Simulation summary

formula & theory & remark & common logarithm of the desorption rate coefficient k_des in s⁻¹ at 200 °C & common logarithm of the desorption rate coefficient k_des in s⁻¹ at 300 °C & common logarithm of the desorption rate coefficient k_des in s⁻¹ at 400 °C \\
\hline
BH₃ adsorbed on the Mo(110) surface & detailed balance with unit sticking on r²SCAN+rVV10//rev-vdW-DF2 & the same calculation in rev-vdW-DF2 missed its lab check on binding energies & -16.7 & -10.9 & -6.8 \\